DFT results

Crystal; Symmetry; Case; Functional; Remark; Formation enthalpy [eV]
monoclinic LuCa4B3O10; No. 8; neutral O vacancy (V(O)) (site 4 of 6), 36-atom host supercell, chemical potentials taken from the elemental phases; DFT-r2SCAN; -; 6.60
trigonal Rh2CaO6; No. 162; neutral Rh self-interstitial (Rh(i)), 27-atom host supercell, chemical potentials taken from the elemental phases; MACE-MPA-0 (machine-learned potential); -; -1.40
Hf3Zr4TiN8; Cm; neutral Zr vacancy (site 3 of 4), 48-atom cell, from the pure elements; DFT-HSE06; doubtful: it includes the strain energy of another functional's geometry; 2.69
rhombohedral NiHfSi; No. 166; neutral Ni vacancy (V(Ni)) (7-fold site), 36-atom host supercell, chemical potentials taken from the elemental phases; r²SCAN+rVV10; doubtful: it includes the strain energy of another functional's geometry; 1.61
tetragonal OsCs3O4; No. 139; neutral Cs vacancy (V(Cs)) (8-fold site), 32-atom host supercell, chemical potentials taken from the elemental phases; MACE-MPA-0 (machine-learned potential); -; 1.30
tetragonal Sn4AlAg3Ca2; No. 115; neutral Ag vacancy (V(Ag)) (5-fold site), 30-atom host supercell, chemical potentials taken from the elemental phases; DFT-HSE06; doubtful: it includes the strain energy of another functional's geometry; 0.42
trigonal ordered Ta0.5Nb0.5WSe4; No. 156; neutral W vacancy (V(W)) (site 1 of 2), 36-atom host supercell, chemical potentials taken from the elemental phases; r²SCAN+rVV10; -; 5.02
tetragonal SnAl2Ag9; No. 123; neutral C interstitial (C(i)), 24-atom host supercell, chemical potentials taken from the elemental phases; PET-OMAD-S (machine-learned potential); -; 2.91
AgCuHgGeTe4; I-4; neutral Ag vacancy, 32-atom cell, from the pure elements; PBEsol+D3(BJ); doubtful: it includes the strain energy of another functional's geometry; 0.43
hexagonal Al3CoTa2; No. 194; neutral Al vacancy (V(Al)), 36-atom host supercell, chemical potentials taken from the elemental phases; DFT-r2SCAN; -; 3.25
ZrCo4P2; P42/mnm; neutral Zr vacancy, 28-atom cell, from the pure elements; BEEF-vdW; doubtful: it includes the strain energy of another functional's geometry; 3.54
monoclinic W3NbS3Se5; No. 8; neutral W vacancy (V(W)) (site 2 of 3), 24-atom host supercell, chemical potentials taken from the elemental phases; r²SCAN+rVV10; doubtful: the cell, or its vacuum, may be too small for this result; 3.70